Crystal, Space group, System, Method, Remark, Result
Aurivillius-phase SrBi2Ta2O9, Cmc21, Pb_Bi, r²SCAN, -, "net atomic charge of Pb from Bader analysis, defect charge state -1 1.42 e"
2H-WSe2, -, Pb_W, r2SCAN+rVV10, this charge state isn't settled, "net atomic charge of Pb from Bader analysis, defect charge state 0 0.98 e"
CuAu-ordered Ga0.5Al0.5As, P-4m2, "Pb_Al, an ordered alloy", r²SCAN, -, "net atomic charge of Pb from Bader analysis, defect charge state +1 0.61 e; net atomic charge of Pb from Bader analysis, defect charge state 0 0.59 e; net atomic charge of Pb from Bader analysis, defect charge state -1 0.58 e"
wurtzite ZnO, P63mc, Pb on Zn's site, r²SCAN, -, "net atomic charge of Pb from Bader analysis, defect charge state +2 1.94 e; net atomic charge of Pb from Bader analysis, defect charge state +1 1.59 e; net atomic charge of Pb from Bader analysis, defect charge state 0 1.31 e"
zinc blende Ge0.5Si0.5, -, Pb_Si, r²SCAN, -, "net atomic charge of Pb from Bader analysis, defect charge state 0 0.09 e"